First-principles data

When the bond-breaking step that turns adsorbed NiI<sub>2</sub> into adsorbed NiI plus iodine adatom on Al/Ni-terminated NiAl(110) is calculated with rev-vdW-DF2, the Ni–I distance in the transition state, breaking bond is 3.15 Å, the rigid-slab imaginary frequency at the first-order saddle point, given as a positive number is 19 cm⁻¹, the q<sub>ads</sub>(TS), net Bader charge is -1.27 e and the zero-point energy correction to the forward activation energy is -0.01 eV.
We ran rev-vdW-DF2 on NiI* + * → Ni* + I* on Ni(111), with * a surface site and found that its Ni–I distance in the transition state, breaking bond is 3.19 Å, its rigid-slab imaginary frequency at the first-order saddle point, given as a positive number is 43 cm⁻¹, its q<sub>ads</sub>(TS), net Bader charge is -0.08 e and its zero-point energy correction to the forward activation energy is -0.01 eV.